formula  space group  method  bulk modulus B [GPa]  experiment
MgPtCuIn  F$\bar{4}$3m  PET-OMAD-S (machine-learned potential)  114  -
Sr$_2$CaSnTe$_4$  P2/m  PBEsol  39  -
Sc$_2$Ti$_4$C$_3$  C2/m  PBEsol  117  -
CdHgZnSe$_3$  P3m1  PET-MAD-S 1.6 (machine-learned potential)  51  -
PdPtAl4  P4/mmm  PBEsol  130  -
MgCu$_4$Zn  F$\bar{4}$3m  PET-OMat-S (machine-learned potential)  100  -
HgZn$_3$S$_2$Se$_2$  P3m1  PBEsol  66  -
Zr4SiC2Sb  P-6m2  MACE-MPA-0 (machine-learned potential)  152  -
Ca$_3$AlN$_3$  P4/mmm  PBEsol  79  -
Mg2Hg5S7  R3m  MACE-MPA-0 (machine-learned potential)  51  -
Ga$_3$B$_4$As$_7$  R3m  PET-OMat-S (machine-learned potential)  87  -
K$_6$OTe$_2$  P$\bar{3}$m1  PBEsol  18  -
GeSi$_2$C$_2$Sn  P3m1  PBEsol  119  -
YAuInGa$_4$  P4/mmm  SevenNet-0 (machine-learned potential)  64  -
Hf$_4$RuAl  I422  PET-OMat-S (machine-learned potential)  130  -
LaY$_4$Si$_2$O$_{12}$  C2/m  PBEsol  167  -
tin (Sn)  Cmcm  PET-OMAD-S (machine-learned potential)  35  Sn (I41/amd): bulk modulus = 54.2 GPa (isothermal)
YIn$_2$Sc$_3$O$_6$  C2/m  PBEsol  119  -
FrCsAgTlCl$_6$  F$\bar{4}$3m  PBEsol+SOC  33  -
Pd$_3$In  Pm$\bar{3}$m  PBEsol  173  -
Ga$_3$BNSb$_3$  Cm  PBEsol  56  -
Rh$_3$Ga  Pm$\bar{3}$m  PBEsol  246  -
MgHgS2  P3m1  PBEsol  59  -
Mn8BC3  P422  PBEsol  358  -
TiMo$_3$S$_6$Te$_2$  P3m1  r2SCAN+D3(BJ)  53  -
TiGe2C3  P63mc  PET-MAD-S 1.6+D3(BJ) (machine-learned potential)  160  -
Cu2AsTe  P-6m2  MACE-MPA-0 (machine-learned potential)  83  -
aluminum niobate (AlNbO$_4$)  P2/c  PBEsol  211  -
Sr2H3Br  P-3m1  PET-OMat-S (machine-learned potential)  35  -
Mg$_2$Cu$_3$In  Cmmm  PET-OMat-S (machine-learned potential)  75  -
SnPtS$_2$Se$_2$  P$\bar{3}$m1  rVV10  44  -
BaSrIn2  P4/mmm  PET-MAD-S 1.6 (machine-learned potential)  27  -